Calculated properties

(100)-oriented alpha-cristobalite-like carbon dioxide surface [P41212, tetragonal], 6.0 Å thick; DFT (LDA); mean nearest-neighbour distance 1.288 Å; film thickness t from the outermost nuclear positions 5.727 Å; shortest nearest-neighbor distance 1.184 Å
(111)-oriented Cu2Ni surface [Fm-3m, cubic], 9.5 Å thick; DFT-PBE; mean nearest-neighbour distance 2.350 Å; film thickness t from the outermost nuclear positions 7.429 Å; shortest nearest-neighbor distance 2.295 Å
Sr2GaSbO6 [I4/m], (100) surface, 5.5 Å film; DFT (r2SCAN); mean nearest-neighbour distance 1.991 Å; film thickness t from the outermost nuclear positions 4.944 Å; shortest nearest-neighbor distance 1.787 Å
(110)-oriented zinc-blende beryllium telluride surface, 6.0 Å thick; DFT-PBEsol; mean nearest-neighbour distance 2.382 Å; film thickness t from the outermost nuclear positions 4.279 Å; shortest nearest-neighbor distance 2.368 Å
Ru2Cu3Al5 [C2/m], (110) surface, 4.0 Å film; DFT-PBEsol; mean nearest-neighbour distance 2.450 Å; film thickness t from the outermost nuclear positions 2.975 Å; shortest nearest-neighbor distance 2.418 Å
BVCGe [R3m, rhombohedral], sheet, 3 layers thick; PBE+D3(BJ); mean nearest-neighbour distance 1.955 Å; thickness between the outermost atoms 18.84 Å; mean interlayer distance 7.302 Å
PbSnSSe [R3m], (11-20) surface, 6.4 Å film; DFT-PBE; mean nearest-neighbour distance 2.655 Å; film thickness t from the outermost nuclear positions 4.197 Å; shortest nearest-neighbor distance 2.543 Å
BiSb5Te9 [Cm, monoclinic], sheet, 1-layer slab; PBE+D3(BJ); mean nearest-neighbour distance 3.024 Å; thickness between the outermost atoms 7.494 Å; lattice parameter a 4.253 Å; b lattice parameter 22.14 Å
(11-20)-oriented NaCsCl2 surface [R-3m, rhombohedral], 6.7 Å thick; DFT-PBE; mean nearest-neighbour distance 2.944 Å; film thickness t from the outermost nuclear positions 5.102 Å; shortest nearest-neighbor distance 2.737 Å
LaAgAl3 [I4mm], (100) surface, 8.7 Å film; DFT-PBE; mean nearest-neighbour distance 2.756 Å; film thickness t from the outermost nuclear positions 6.814 Å; shortest nearest-neighbor distance 2.534 Å
(100)-oriented silver sulfide surface [Cmcm, orthorhombic], 4.6 Å thick; DFT-PBEsol; mean nearest-neighbour distance 2.355 Å; film thickness t from the outermost nuclear positions 3.818 Å; shortest nearest-neighbor distance 2.342 Å
(0001)-oriented BiRb3 surface [P63/mmc, hexagonal], 11.6 Å thick; DFT-PBE; mean nearest-neighbour distance 3.837 Å; film thickness t from the outermost nuclear positions 9.667 Å; shortest nearest-neighbor distance 3.775 Å
rock-salt BaS [Fm-3m], (001) surface, 16.1 Å film; DFT-PBE; mean nearest-neighbour distance 3.157 Å; film thickness t from the outermost nuclear positions 12.75 Å; shortest nearest-neighbor distance 3.134 Å
(11-20)-oriented CoRh surface [R-3m, rhombohedral], 6.6 Å thick; DFT-PBE; mean nearest-neighbour distance 2.497 Å; film thickness t from the outermost nuclear positions 5.177 Å; shortest nearest-neighbor distance 2.399 Å
MoWTe4 [Pm, monoclinic], sheet, 1-layer slab; PBE+D3(BJ); mean nearest-neighbour distance 2.735 Å; thickness between the outermost atoms 4.160 Å; lattice parameter a 3.425 Å; b lattice parameter 6.273 Å
Ru2NiCu [R-3m], (11-20) surface, 6.5 Å film; DFT-PBEsol; mean nearest-neighbour distance 2.468 Å; film thickness t from the outermost nuclear positions 5.035 Å; shortest nearest-neighbor distance 2.427 Å
(010)-oriented CuAuCs2O2 surface [C2/m, monoclinic], 8.7 Å thick; DFT-PBEsol; mean nearest-neighbour distance 2.195 Å; film thickness t from the outermost nuclear positions 5.719 Å; shortest nearest-neighbor distance 1.815 Å
Lu2Pt2BiSb [R3m], (11-20) surface, 9.2 Å film; DFT-PBEsol; mean nearest-neighbour distance 2.725 Å; film thickness t from the outermost nuclear positions 7.451 Å; shortest nearest-neighbor distance 2.624 Å
(110)-oriented ZnCdMg2O4 surface [P4mm, tetragonal], 8.8 Å thick; DFT-PBEsol; mean nearest-neighbour distance 2.094 Å; film thickness t from the outermost nuclear positions 7.085 Å; shortest nearest-neighbor distance 2.022 Å
(11-20)-oriented AlSc2 surface [P63/mmc, hexagonal], 4.9 Å thick; DFT-PBE; mean nearest-neighbour distance 2.920 Å; film thickness t from the outermost nuclear positions 3.066 Å; shortest nearest-neighbor distance 2.898 Å
(11-20)-oriented Sn2CuAu surface [P-3m1, trigonal], 6.5 Å thick; DFT-PBE; mean nearest-neighbour distance 2.692 Å; film thickness t from the outermost nuclear positions 4.303 Å; shortest nearest-neighbor distance 2.648 Å
(11-20)-oriented In3P2As surface [P3m1, trigonal], 6.4 Å thick; DFT-PBE; mean nearest-neighbour distance 2.575 Å; film thickness t from the outermost nuclear positions 4.918 Å; shortest nearest-neighbor distance 2.537 Å
Ga2NP [P3m1], (11-20) surface, 5.3 Å film; DFT-PBEsol; mean nearest-neighbour distance 2.002 Å; film thickness t from the outermost nuclear positions 4.316 Å; shortest nearest-neighbor distance 1.854 Å
AuIn4 [Ccce], (110) surface, 8.3 Å film; DFT-PBEsol; mean nearest-neighbour distance 2.769 Å; film thickness t from the outermost nuclear positions 7.189 Å; shortest nearest-neighbor distance 2.745 Å
(100)-oriented t-hafnium oxide surface, 5.3 Å thick; DFT (LDA); mean nearest-neighbour distance 2.072 Å; film thickness t from the outermost nuclear positions 3.590 Å; shortest nearest-neighbor distance 2.022 Å
(11-20)-oriented Zn5S3Se2 surface [R3m, rhombohedral], 5.9 Å thick; DFT-PBE; mean nearest-neighbour distance 2.327 Å; film thickness t from the outermost nuclear positions 4.353 Å; shortest nearest-neighbor distance 2.269 Å
(100)-oriented zirconium titanate surface [Pmma, orthorhombic], 3.9 Å thick; DFT (r2SCAN); mean nearest-neighbour distance 1.895 Å; film thickness t from the outermost nuclear positions 2.459 Å; shortest nearest-neighbor distance 1.753 Å
(001)-oriented sodium thioarsenate surface [I-43m, cubic], 10.5 Å thick; DFT-PBEsol; mean nearest-neighbour distance 2.435 Å; film thickness t from the outermost nuclear positions 9.587 Å; shortest nearest-neighbor distance 2.177 Å
TiNbGe4 [Amm2], (010) surface, 5.6 Å film; DFT-PBE; mean nearest-neighbour distance 2.623 Å; film thickness t from the outermost nuclear positions 3.884 Å; shortest nearest-neighbor distance 2.551 Å
vanadium diselenide [P-3m1, trigonal], sheet, 1-layer slab; PBE+D3(BJ) (remark: not the ground state); mean nearest-neighbour distance 2.477 Å; thickness between the outermost atoms 3.180 Å; lattice parameter a 3.290 Å
(10-10)-oriented Hf2CO surface [R-3m, rhombohedral], 3.8 Å thick; DFT-PBE; mean nearest-neighbour distance 2.161 Å; film thickness t from the outermost nuclear positions 3.572 Å; shortest nearest-neighbor distance 2.119 Å
(11-20)-oriented Cd2SeTe surface [P3m1, trigonal], 8.9 Å thick; DFT (r2SCAN); mean nearest-neighbour distance 2.661 Å; film thickness t from the outermost nuclear positions 7.522 Å; shortest nearest-neighbor distance 2.585 Å